Task: estimate the PET-MAD-S 1.6 (machine-learned potential) result for the Pb_{Sn} defect (9-fold site) in LaRh6Sn4 (#187) (1-in-12 replacement).
Answer: substitution energy 1.28 eV

Q: What does r2SCAN meta-GGA give for the Sb_{Si} defect (site 3 of 5) in Si5C (#10) (1-in-20 replacement)?
A: The substitution energy is 0.95 eV.

Task: estimate the DFT (PBEsol) result for As substituting for O (site 2 of 2) in LiC2HO2 (P-1) (1 in 16) (remark: doubtful: the cell isn't fully relaxed).
Answer: substitution energy 5.70 eV

Q: What does r²SCAN+rVV10 give for the Hg_{Cu} defect (site 1 of 2) in orthorhombic Cu3AsS4 (1-in-12 replacement)?
A: The substitution energy is 1.20 eV.